DFT results

Crystal & Symmetry & System & Method & Remark & Result \\
\hline
α-cristobalite SiO₂(101) slab with single (Q3) silanols at a coverage of 4.9 nm⁻² & - & C atom (in C10H29N4Ta; bonded to N and 3 C) of reacted Ta(NtBu)(NMe2)3 (turned into C10H29N4Ta (with H2 from the slab, on O)), 0.61 nm⁻² coverage & r²SCAN ΔSCF on r²SCAN+rVV10 geometries & its lab check passed, but had no case like this; other products may be lower & C 1s XPS peak position on a binding-energy scale zeroed at the adsorbate-free surface's vacuum level and calibrated with one measured line 291.65 eV \\
bare Ru(0001) surface & - & reaction [C4H10O3P]H* + Hf(NEtMe)4 → [C4H10O3P]Hf(NEtMe)3* + HNEtMe (Hf(NEtMe)4 = tetrakis(ethylmethylamido)hafnium) at a full inhibitor layer of butylphosphonic acid (bound by BuPO3H2 → PC4H10O3* + ½ H2; 5.7 per nm²), less one molecule per cell,, 1.57 nm² supercell, gas pressure 10 Pa & transition-state theory on r²SCAN+rVV10 & not checked against measurements; a chelated product may be lower; a higher saddle may lie on the way; a product has no bond to the surface, and might desorb; from a constrained structure, not a true saddle; the reference layer relaxed to a lower form; the separated products may be too high; with estimated vibrations & log10 of the net rate per site in s⁻¹ at 150 °C, ignoring competing reactions -21.1; log10 of the net rate per site in s⁻¹ at 250 °C, ignoring competing reactions -18.4; log10 of the net rate per site in s⁻¹ at 350 °C, ignoring competing reactions -16.5 \\
monoclinic HfO₂ & P2₁/c & Mo at an interstitial site, total spin moment of 2 μB in the +2 charge state and 1 μB in the +1 charge state, with a metastable structure in the +1 charge state & DD-r²SCAN + one-dimensional multiphonon theory with HSE06 coupling & other routes probably dominate; depends on where the coupling is taken; such values missed their lab check badly, and real capture can be far faster & electron trapping cross-section at 300 K, direct multiphonon mechanism, trap charge +2 before capture 6.9e-23 cm² \\
amorphous InGaZnO₄ surface at a coverage of 6.9 OH per nm² & - & B atom (in B2H5; bonded to 4 H and B) of reacted B2H6 (split into B2H5 (on O) and H (on Ga)), 0.86 nm⁻² coverage & r²SCAN+rVV10 & one small patch, and a learned potential made the glass; the surface is metastable, as it has a lower form; other products may be lower & smallest bonded B–H distance 1.19 Å; d_max(B–H) 1.28 Å; B–B bond length 1.79 Å; vertical position with respect to the top non-H surface atom prior to adsorption 1.6 Å \\
Si(111) with a full monolayer of CH₃ in on-top sites & - & B atom (in BF2; bonded to 2 F, and to C of the surface) of reacted BF3 (split into CH3BF2 (with CH3 from the slab, with no bond to the surface) and F (on Si)), 0.87 nm⁻² coverage & r²SCAN ΔSCF on r²SCAN+rVV10 geometries & its lab check passed, but had no case like this; other products may be lower; less sure, as electrons probably drifted into a level that the hole pulls down & B 1s XPS peak position on a binding-energy scale zeroed at the adsorbate-free surface's vacuum level and calibrated with one measured line 198.39 eV \\
Fe + Mo system (two neutral atoms in free space) & - & most stable electronic state found, E = 0 for the dissociated atoms & scalar-relativistic r²SCAN & not checked against measurements & interatomic potential at 2 Å -0.914 eV \\
CH₃CNC* on the Ni-terminated δ-Ni₂Si(100) surface (axes b < a < c) & - & - & rev-vdW-DF2 & - & smallest bond length between C of the adsorbate and Ni of the surface 1.86 Å; smallest bond length between C of the adsorbate and Si of the surface 1.92 Å; smallest bond length between N of the adsorbate and Ni of the surface 2.05 Å; longest C-N bond length in the adsorbate 1.38 Å; intramolecular C–C bond length of the adsorbed species 1.50 Å; d(C–H) in the adsorbate 1.10 Å \\
the gas-phase dissociative ionization e⁻ + TaF2Cl2 → TaFCl2⁺ + F + 2 e⁻ & - & - & CCSD(T)//ωB97X-D3(BJ) & not checked against measurements & 0 K thermochemical threshold energy 13.56 eV \\